Simulation summary

| crystal | symmetry | system | theory | result |
|---|---|---|---|---|
| monoclinic ScZr5N6(0 1 0) slab | C2/m | 9.6 Å thick film | LDA | density of states within about 0.2 eV of the Fermi level 0.376 states/eV per atom |
| tetragonal Hf4AlP | I422 | - | GGA-PBEsol | lowest optical phonon at the zone centre (negative if imaginary) 96.98 cm⁻¹ |
| Ta2AuAl | P4/mmm | - | BEEF-vdW | elastic constant C13 127.3 GPa; elastic constant C33 243.8 GPa; elastic constant C44 107.4 GPa; Poisson's ratio (Hill average) 0.316; longitudinal speed of sound in a polycrystal 4.353 km/s; transverse speed of sound in a polycrystal 2.256 km/s |
| tetra-auricupride (AuCu) | - | - | MVS | density of states within about 0.4 eV of the Fermi level 0.276 states/eV per atom |
| tetragonal BaZn2AlSn(1 0 0) slab | I4mm | 9.2 Å thick film | HSE12+SOC | work function 3.55 eV |
| Ba2YB2O6Cl | P21/m | neutral O vacancy (site 3 of 4), 48-atom cell | evGW@r²SCAN | calculated gap between filled and empty levels 4.412 eV |
| L12 VRh3(3 1 1) slab | - | 6.8 Å thick film | HSE12s | calculated band gap 0.00 eV |
| CdSnSCl2 | Cmcm | sheet, 2 layers | TASK | electron affinity 2.30 eV |